crystal & case & theory & remark & vacancy-mediated migration barrier into an adjacent Hf vacancy [eV] \\
\hline
Zn on Hf's site in amorphous Hf41Si11N48 & mean over sites & RPBE on r²SCAN geometries & not checked against measurements; a learned potential made the glass; only 2 sites gave a value; sites were chosen for an easy hop of the host's atom & 0.23 \\